Computed values

4H-SiC, N_i, 4H polytype, charge +2, spin 1/2, about Cs symmetry, nucleus: C with 4 Si at 1.83 to 1.90 Å, 2.71 Å from the atom with the most spin, mean of 2 alike
functional: DD-PBE0 on HSE06 geometries
carbon-13 contact hyperfine coupling: 8.54 MHz
dipolar part of the ¹³C hyperfine interaction, (A∥ − A_iso)/2: 2.17 MHz
site spin magnetisation (Voronoi-cell integration): 0.017 electrons